* gas-phase reaction LaF2 → LaF + F: PBE0-D3(BJ) (remark: not checked against measurements) bond dissociation enthalpy at 298 K 641.0 kJ/mol, reaction entropy at 298 K and 1 bar 102 J/(mol K)
* gas-phase reaction InCl2(Me-amd) → InCl(Me-amd) + Cl, Me-amd: N,N'-dimethylacetamidinato: ωB97M-V//PBE0-D3(BJ) (remark: not checked against measurements) bond dissociation enthalpy at 298 K 397.9 kJ/mol, Gibbs energy of reaction at 298 K and 1 bar 358 kJ/mol, Gibbs energy of reaction at 500 K and 1 bar 329 kJ/mol, Gibbs energy of reaction at 700 K and 1 bar 300 kJ/mol
* the gas-phase reaction AuMe3(CNMe) → AuMe3 + CNMe, CNMe: methyl isocyanide: r2SCAN-D4//PBE0-D3(BJ) (remark: this method missed its lab check) bond dissociation enthalpy at 298 K 146.3 kJ/mol
* gas-phase reaction TaCl2(NMe2)3 → TaCl(NMe2)3 + Cl: r2SCAN-D4//PBE0-D3(BJ) bond dissociation enthalpy at 298 K 415.2 kJ/mol
* the gas-phase reaction BCl2(acac) → BCl(acac) + Cl, acac: acetylacetonato: CCSD(T)//PBE0-D3(BJ) (remark: not checked against measurements) bond dissociation enthalpy at 298 K 315.2 kJ/mol
* gas-phase reaction Si(OH)(OMe)3 → Si(OMe)3 + OH: CCSD(T)//PBE0-D3(BJ) (remark: not checked against measurements) bond dissociation enthalpy at 298 K 577.2 kJ/mol
* gas-phase reaction AlMeCl2(NHMe2) → AlMeCl2 + HNMe2: ωB97M(2)//PBE0-D3(BJ) (remark: this method missed its lab check) bond dissociation enthalpy at 298 K 157.0 kJ/mol
* gas-phase reaction AlMeCl2(PMe3) → AlMeCl2 + PMe3: r2SCAN-D4//PBE0-D3(BJ) (remark: this method missed its lab check) bond dissociation enthalpy at 298 K 131.1 kJ/mol
* gas-phase reaction SnCl2(AsH3) → SnCl2 + AsH3: ωB97M(2)//PBE0-D3(BJ) (remark: not checked against measurements) bond dissociation enthalpy at 298 K 33.7 kJ/mol
* gas-phase reaction SnCl3(OPh) → SnCl3 + OPh: PBE0-D3(BJ) (remark: not checked against measurements) bond dissociation enthalpy at 298 K 214.7 kJ/mol, reaction entropy at 298 K and 1 bar 172 J/(mol K)
* gas-phase reaction Nb(NtBu)(OMe)3 → Nb(NtBu)(OMe)2 + OMe: ωB97M-V//PBE0-D3(BJ) (remark: not checked against measurements) bond dissociation enthalpy at 298 K 434.6 kJ/mol, Gibbs energy of reaction at 298 K and 1 bar 376 kJ/mol, Gibbs energy of reaction at 500 K and 1 bar 335 kJ/mol, Gibbs energy of reaction at 700 K and 1 bar 294 kJ/mol
* gas-phase reaction Ni(allyl)(hfac) → Ni(hfac) + allyl, hfac: hexafluoroacetylacetonato: CCSD(T)//PBE0-D3(BJ) (remark: not checked against measurements; the program warned about an electronic state) bond dissociation enthalpy at 298 K 297.6 kJ/mol
* gas-phase reaction Hf(NMe2)3(NSi2H6) → Hf(NMe2)3 + NSi2H6, NSi2H6: disilylamido: PBE0-D3(BJ) (remark: not checked against measurements) bond dissociation enthalpy at 298 K 477.7 kJ/mol, reaction entropy at 298 K and 1 bar 195 J/(mol K)
* gas-phase reaction Mg(OH)2 → Mg(OH) + OH: CCSD(T)//PBE0-D3(BJ) (remark: not checked against measurements) bond dissociation enthalpy at 298 K 454.4 kJ/mol
* gas-phase reaction Sn(NH2)4 → Sn(NH2)3 + NH2: PBE0-D3(BJ) (remark: not checked against measurements) bond dissociation enthalpy at 298 K 290.6 kJ/mol, reaction entropy at 298 K and 1 bar 169 J/(mol K)
* the gas-phase reaction RuF4 → RuF3 + F: r2SCAN-D4//PBE0-D3(BJ) (remark: not checked against measurements) bond dissociation enthalpy at 298 K 388.4 kJ/mol
* gas-phase reaction ZnCl(acac) → Zn(acac) + Cl, acac: acetylacetonato: ωB97M-V//PBE0-D3(BJ) bond dissociation enthalpy at 298 K 451.1 kJ/mol, Gibbs energy of reaction at 298 K and 1 bar 411 kJ/mol, Gibbs energy of reaction at 500 K and 1 bar 382 kJ/mol, Gibbs energy of reaction at 700 K and 1 bar 353 kJ/mol
* gas-phase reaction SiHEt3 → SiEt3 + H: ωB97M-V//PBE0-D3(BJ) bond dissociation enthalpy at 298 K 398.8 kJ/mol, Gibbs energy of reaction at 298 K and 1 bar 363 kJ/mol, Gibbs energy of reaction at 500 K and 1 bar 339 kJ/mol, Gibbs energy of reaction at 700 K and 1 bar 313 kJ/mol
* gas-phase reaction MgCpMe → MgCp + Me: r2SCAN-D4//PBE0-D3(BJ) (remark: not checked against measurements) bond dissociation enthalpy at 298 K 246.2 kJ/mol
* the gas-phase reaction SbPh3 → SbPh2 + Ph: r2SCAN-D4//PBE0-D3(BJ) (remark: not checked against measurements) bond dissociation enthalpy at 298 K 259.9 kJ/mol
* gas-phase reaction AlMe2(SiCl3) → AlMe2 + SiCl3: PBE0-D3(BJ) (remark: not checked against measurements) bond dissociation enthalpy at 298 K 296.5 kJ/mol, reaction entropy at 298 K and 1 bar 149 J/(mol K)
* gas-phase reaction AuCl(thf) → AuCl + THF, thf: tetrahydrofuran: ωB97M-V//PBE0-D3(BJ) (remark: this method missed its lab check) bond dissociation enthalpy at 298 K 131.3 kJ/mol, Gibbs energy of reaction at 298 K and 1 bar 86 kJ/mol, Gibbs energy of reaction at 500 K and 1 bar 54 kJ/mol, Gibbs energy of reaction at 700 K and 1 bar 23 kJ/mol
* the gas-phase reaction SnH2(OMe2) → SnH2 + Me2O: PBE0-D3(BJ) (remark: not checked against measurements) bond dissociation enthalpy at 298 K 62.2 kJ/mol, reaction entropy at 298 K and 1 bar 130 J/(mol K)
* gas-phase reaction AlCl3(OH2) → AlCl3 + H2O: CCSD(T)//PBE0-D3(BJ) bond dissociation enthalpy at 298 K 108.4 kJ/mol
* gas-phase reaction BMe3(PMe3) → BMe3 + PMe3: ωB97M-V//PBE0-D3(BJ) (remark: this method missed its lab check) bond dissociation enthalpy at 298 K 68.1 kJ/mol, Gibbs energy of reaction at 298 K and 1 bar 12 kJ/mol, Gibbs energy of reaction at 500 K and 1 bar -24 kJ/mol, Gibbs energy of reaction at 700 K and 1 bar -59 kJ/mol
* gas-phase reaction GaHCl2 → GaHCl + Cl: ωB97M(2)//PBE0-D3(BJ) (remark: not checked against measurements) bond dissociation enthalpy at 298 K 424.3 kJ/mol
* the gas-phase reaction WMeF5 → WF5 + Me: ωB97M(2)//PBE0-D3(BJ) bond dissociation enthalpy at 298 K 203.1 kJ/mol
* gas-phase reaction Rh(acac)(cod) → Rh(acac) + cod, acac: acetylacetonato, cod: 1,5-cyclooctadiene: ωB97M(2)//PBE0-D3(BJ) (remark: not checked against measurements; a ground state's spin is unsure) bond dissociation enthalpy at 298 K 401.9 kJ/mol
* gas-phase reaction SnCl3(OEt) → SnCl2(OEt) + Cl: r2SCAN-D4//PBE0-D3(BJ) bond dissociation enthalpy at 298 K 341.1 kJ/mol
* gas-phase reaction P(CF3)Cl2 → PCl2 + CF3: ωB97M(2)//PBE0-D3(BJ) bond dissociation enthalpy at 298 K 272.1 kJ/mol
* the gas-phase reaction HfCl3(StBu) → HfCl3 + StBu: ωB97M-V//PBE0-D3(BJ) (remark: not checked against measurements) bond dissociation enthalpy at 298 K 375.5 kJ/mol, Gibbs energy of reaction at 298 K and 1 bar 323 kJ/mol, Gibbs energy of reaction at 500 K and 1 bar 285 kJ/mol, Gibbs energy of reaction at 700 K and 1 bar 248 kJ/mol
* gas-phase reaction BiMe2(NEtMe) → BiMe2 + NEtMe: ωB97M(2)//PBE0-D3(BJ) (remark: not checked against measurements) bond dissociation enthalpy at 298 K 186.2 kJ/mol